Computed values

- bare anatase TiO2(101), surface Ti atom (bonded to 5 O, and to F of the adsorbate; 0.8 Å below the adsorbate-free surface's top heavy atom) beside intact adsorbed BF3, coverage 0.86 per nm²: r2SCAN ΔSCF on r2SCAN+rVV10 geometries (remark: its lab check passed, but had no case like this; less sure for a transition metal in a compound) Ti 2p3/2 relative binding energy (substrate line set to zero) 0.24 eV, initial-state contribution to the Ti 2p3/2 core-level shift relative to the substrate peak 0.09 eV, final-state (screening) contribution to the Ti 2p3/2 binding energy shift from the substrate line 0.15 eV